Simulation summary

monoclinic Eu2YbCoC4 (space group C2/m, monoclinic) by DFT-r2SCAN -> product of resistivity and electron mean free path along the least favourable axis 64.2 ×10⁻¹⁶ Ω m²
orthorhombic CrFe2Ni (space group Cmm2, orthorhombic) by DFT-r2SCAN -> product of resistivity and electron mean free path along the least favourable axis 14.9 ×10⁻¹⁶ Ω m², spin polarization of the current 38 %
orthorhombic ScPt2Ge (space group Cmcm, orthorhombic) by DFT-r2SCAN -> product of resistivity and electron mean free path along the least favourable axis 53.4 ×10⁻¹⁶ Ω m²
tetragonal CaSc4Au5 (space group P4/mmm, tetragonal) by DFT-r2SCAN -> product of resistivity and electron mean free path along the least favourable axis 21.2 ×10⁻¹⁶ Ω m²
tetragonal Ca2Ni4AlSi3 (space group P-4m2, tetragonal) by DFT-r2SCAN -> product of resistivity and electron mean free path along the least favourable axis 18.6 ×10⁻¹⁶ Ω m²
monoclinic BaCu2RhF8 (space group C2/m, monoclinic) by r²SCAN+U -> product of resistivity and electron mean free path along the least favourable axis 431 ×10⁻¹⁶ Ω m², spin polarization of the current -100 %
ZnNiAu2O6 (space group C2/c) by r²SCAN+U -> product of resistivity and electron mean free path along the least favourable axis 58.7 ×10⁻¹⁶ Ω m², spin polarization of the current 100 %
tetragonal La2Pt3GaSn4 (space group P-4m2, tetragonal) by DFT-r2SCAN -> product of resistivity and electron mean free path along the least favourable axis 46.3 ×10⁻¹⁶ Ω m²
orthorhombic Zr3Ni2Ga6 (space group Pmmn, orthorhombic) by DFT-r2SCAN -> product of resistivity and electron mean free path along the least favourable axis 47.2 ×10⁻¹⁶ Ω m²
rhombohedral Ti3NbV8 (space group R3m, rhombohedral) by DFT-r2SCAN -> product of resistivity and electron mean free path along the least favourable axis 16.3 ×10⁻¹⁶ Ω m², spin polarization of the current 13 %
La2Pt7Ga12 (space group P-6) by DFT-r2SCAN -> product of resistivity and electron mean free path along the least favourable axis 61.0 ×10⁻¹⁶ Ω m²
tetragonal Ca2Pt4AgSi3 (space group P-4m2, tetragonal) by DFT-r2SCAN -> product of resistivity and electron mean free path along the least favourable axis 21.9 ×10⁻¹⁶ Ω m²